{"formula": "W3Tc", "sg": "Fm-3m", "xc": "DFT-r2SCAN", "density [g/cm³]": 17.38, "cohesive energy [eV/atom]": 7.49, "states at Fermi level [per eV per atom]": 0.72}
{"formula": "RuZn5", "sg": "Immm", "xc": "DFT-PBEsol", "density [g/cm³]": 8.84, "energy above competing phases [meV/atom]": 15, "states at Fermi level [per eV per atom]": 0.32}